Q: What does rev-vdW-DF2 give for SiH3 adsorbed on Si-terminated PtSi(011) (axes b < a < c) precovered with 10.1 F per nm² (1.58 nm² cell) (remark: the surface itself rearranges; the layer rearranges into a lower form than its reference; an adsorbed state may be short-lived; may include a further rebuilding of the surface)?
A: The shortest Si-Pt distance (adsorbate Si, surface Pt) is 2.42 Å, the shortest H-Pt distance (adsorbate H, surface Pt) is 1.80 Å and the d_max(Si-H) within the adsorbate is 1.65 Å.